DFT results

CoNi$_{4}$ (I4/m); SevenNet-l3i5 (machine-learned potential); average volume per atom 10.8 Å³/atom
AuPt (Cmmm), 1/1 SL; DFT-PBEsol; average volume per atom 16.1 Å³/atom